La₃Ag₂Zn₂Si₄ [Immm] by DFT-r2SCAN => bare plasma frequency ω_pl 2.62 eV, root-mean-square Fermi velocity 3.73 ×10⁵ m/s, ρ_0λ product 29.7 ×10⁻¹⁶ Ω m², minimum plasma frequency 1.79 eV, Drude plasma energy (maximum over directions) 2.98 eV, ρλ along the most favorable axis 22.0 ×10⁻¹⁶ Ω m²